DFT results

When C4H12Cl2CoN20 [P4nc] (at 16 GPa) is calculated with PBEsol (remark: doubtful), the orientationally averaged effective hole mass (harmonic average) is 0.857 mₑ.

When CIP [Pmmn] is calculated with rev-vdW-DF2, the orientationally averaged effective hole mass (harmonic average) is 1.327 mₑ.

When CdS2Se2Zn3 [Cmm2, no. 35] is calculated with PBEsol, the orientationally averaged effective hole mass (harmonic average) is 0.284 mₑ, the polycrystalline shear modulus in the Voigt-Reuss-Hill approximation is 26.32 GPa, the VRH-averaged elastic modulus E is 69.87 GPa, the polycrystalline Poisson's ratio ν (Hill average) is 0.328 and the vL (polycrystal) is 4.539 km/s.

When Bi2CaO6Ti [R3, no. 146] is calculated with PBEsol, the orientationally averaged effective hole mass (harmonic average) is 2.160 mₑ.